Crystal; Method; Remark; Result
C2/m CuAl(11-2) on I41/amd HfSiO4(101); r2SCAN+rVV10 with HSE06 band edges; this method failed a lab check: a barrier's change between two metals on one substrate; "ΦBn 2.58 eV; ΦBp 4.71 eV"
delafossite PtCoO2(0001) on hexagonal CaIn2P2(0001); r2SCAN+rVV10; this method failed a lab check: work of separation; work of interfacial separation 3.71 J/m^2
C49 ZrSi2(021) on monoclinic ZrSe3(001); r2SCAN+rVV10; this method failed a lab check: work of separation; work of interfacial separation 0.74 J/m^2
chalcopyrite AgAlTe2(101) on tetragonal AgInSe2(101), coincidence cell 2; r2SCAN+rVV10; -; "work of separation (WoS) 1.01 J/m^2; distance between the closest film and substrate atoms 2.40 Å; interface dipole energy 0.00 eV"
1L MoTe2 contacted by Mo(111); r2SCAN+rVV10 with HSE06 band edges; this method failed a lab check: a barrier's change between two contacts, against spectra; "ΦBn 0.605 eV; ΦBp 0.771 eV"
Cu3Au-type HfIr3(100) on trigonal ZrSe2(0001); r2SCAN+rVV10; this method failed a lab check: work of separation; work of interfacial separation 1.63 J/m^2
TaB2 contact on InAlAs2(110); r2SCAN with HSE06 band edges; "this method failed a lab check: a barrier's change between two contacts on one III–V crystal; this method failed a lab check: a barrier's change between two nitrides or other such compounds on Si or Ge"; "ΦBn 0.28 eV; ΦBp 1.08 eV"
interface between CdRu and a-Al2O3; r2SCAN with HSE06 band edges; "a learned potential made the glass; doubtful"; ΦBp 4.471 eV
Pd(111) deposited on fluorite-structured CdF2(110); r2SCAN+rVV10 with HSE06 band edges; -; ΦBn 1.44 eV
monoclinic TiS3(001) on tetragonal InGaAs2(100) [zincblende (110)]; r2SCAN+rVV10 with HSE06 band edges; -; "valence band lineup (film measured from the substrate) -0.68 eV; conduction band lineup (film measured from the substrate) -0.16 eV"
Al0.375Ga0.625P0.6875Sb0.3125/Ge heterojunction grown on Ge(110); HSE06 with spin–orbit coupling; this method failed a lab check: barrier for electrons; conduction band lineup (second layer measured from the first layer) -0.201 eV
P4/nmm SnO(001) on Cmc21 Ca3Ti2O7(100); r2SCAN+rVV10; -; "work of interfacial separation 0.41 J/m^2; shortest nearest-neighbor distance across the interface 3.36 Å; interface dipole potential -0.04 eV"
interface between crystalline VN and a-ZrO2, interfacial oxygen 2 nm⁻²; r2SCAN; "a learned potential made the glass; this method failed its lab check"; Φm,eff 4.345 eV
face-centered cubic Al(111) on hexagonal Cr2AlC(0001); r2SCAN+rVV10; -; "work of interfacial separation 5.05 J/m^2; shortest nearest-neighbor distance across the interface 2.62 Å; contact potential difference Φ(film) − Φ(substrate) -0.62 eV"
Pm-3m LaSn3(110) on P21/c Ca3WO6(10-1); r2SCAN+rVV10; this method failed a lab check: work of separation; work of interfacial separation 1.10 J/m^2
La(111) deposited on orthorhombic perovskite-structured SrHfO3(001); r2SCAN+rVV10; -; film–substrate separation 1.65 Å